Computed values

Q: What does r²SCAN ΔSCF on r²SCAN+rVV10 geometries give for a surface Hf atom (bonded to 6 O, and to I of the adsorbate; 1.6 Å below the adsorbate-free surface's top heavy atom; one of 3 alike) beside intact adsorbed HfI4 on surface-hydroxylated m-HfO<sub>2</sub>(-111) (2.3 OH_t and 2.3 OH_br per nm²) (0.76 nm⁻² coverage) (remark: its lab check passed, but had no case like this; its calibration, in a metal, may not carry over; at best metastable, as a reacted form is lower; a bond of the surface opens; less sure for a transition metal in a compound)?
A: The Hf 4f7/2 core-electron binding energy (CEBE) from the adsorbate-free substrate's vacuum level on a scale anchored to one measured line is 21.49 eV.